Calculated properties

TiNbS (No. 129) was studied in GFN1-xTB (tight binding) (remark: doubtful: it relaxed to a cell whose proportions differ from the given one's by over 8%), where its elastic constant C33 equals 245.8 GPa, its elastic constant C44 equals 67.52 GPa and its Poisson's ratio (Hill average) equals 0.240.
COTe (R3m) was studied in rVV10, where its elastic constant C33 equals 43.47 GPa, its elastic constant C44 equals 3.54 GPa and its Poisson's ratio (Hill average) equals 0.265.
Within DFT-PBEsol, Ir3Zn4 (R-3m) is found to have an elastic constant C33 of 264.9 GPa, an elastic constant C44 of 31.10 GPa, a Poisson's ratio (Hill average) of 0.381, a longitudinal speed of sound in a polycrystal of 4.267 km/s, a transverse speed of sound in a polycrystal of 1.873 km/s and an elastic Debye temperature of 257.4 K.
SrTeWO$_6$ (No. 143) was studied in DFT-PBEsol, where its elastic constant C33 equals 53.97 GPa, its elastic constant C44 equals 34.36 GPa, its Poisson's ratio (Hill average) equals 0.296, its longitudinal speed of sound in a polycrystal equals 4.009 km/s, its transverse speed of sound in a polycrystal equals 2.158 km/s and its elastic Debye temperature equals 290.8 K.
HfCuGa (No. 189) was studied in hybrid DFT (HSE06), where its elastic constant C33 equals 203.5 GPa, its elastic constant C44 equals 102.5 GPa, its Poisson's ratio (Hill average) equals 0.245, its longitudinal speed of sound in a polycrystal equals 4.804 km/s, its transverse speed of sound in a polycrystal equals 2.791 km/s and its elastic Debye temperature equals 365.5 K.
BaTl$_2$Se$_2$O$_8$ (No. 166) was studied in DFT-PBEsol, where its elastic constant C33 equals 53.86 GPa, its elastic constant C44 equals 12.26 GPa and its Poisson's ratio (Hill average) equals 0.400.
BiAlCl$_6$ (No. 148) was studied in hybrid DFT (HSE06), where its elastic constant C33 equals 59.25 GPa, its elastic constant C44 equals 28.73 GPa, its Poisson's ratio (Hill average) equals 0.201, its longitudinal speed of sound in a polycrystal equals 3.684 km/s, its transverse speed of sound in a polycrystal equals 2.255 km/s and its elastic Debye temperature equals 253.7 K.
BaSr$_3$Pd (No. 107) was studied in HSE03, where its elastic constant C33 equals 20.52 GPa, its elastic constant C44 equals 9.08 GPa, its Poisson's ratio (Hill average) equals 0.224, its longitudinal speed of sound in a polycrystal equals 2.794 km/s, its transverse speed of sound in a polycrystal equals 1.666 km/s and its elastic Debye temperature equals 150.5 K.
Within DFT-PBEsol, Zr$_2$CuAs$_2$ (No. 194) is found to have an elastic constant C33 of 151.7 GPa, an elastic constant C44 of 84.94 GPa, a Poisson's ratio (Hill average) of 0.315, a longitudinal speed of sound in a polycrystal of 5.332 km/s, a transverse speed of sound in a polycrystal of 2.774 km/s and an elastic Debye temperature of 356.1 K.
Ti$_4$SnSiN$_2$ (No. 187) was studied in hybrid DFT (HSE06), where its elastic constant C33 equals 327.8 GPa, its elastic constant C44 equals 123.8 GPa, its Poisson's ratio (Hill average) equals 0.287, its longitudinal speed of sound in a polycrystal equals 7.236 km/s, its transverse speed of sound in a polycrystal equals 3.953 km/s and its elastic Debye temperature equals 557.4 K.
Ag$_3$NO$_3$Se (No. 161) was studied in DFT (r2SCAN), where its elastic constant C33 equals 65.74 GPa, its elastic constant C44 equals 10.53 GPa, its Poisson's ratio (Hill average) equals 0.410, its longitudinal speed of sound in a polycrystal equals 3.283 km/s, its transverse speed of sound in a polycrystal equals 1.284 km/s and its elastic Debye temperature equals 176.1 K.
Within DFT (r2SCAN), SrCu2GeSb2 (P-3m1) (on the lattice of SrCu2SnSb2) is found to have an elastic constant C33 of 45.84 GPa, an elastic constant C44 of 15.26 GPa, a Poisson's ratio (Hill average) of 0.327, a longitudinal speed of sound in a polycrystal of 3.351 km/s, a transverse speed of sound in a polycrystal of 1.698 km/s and an elastic Debye temperature of 194.2 K.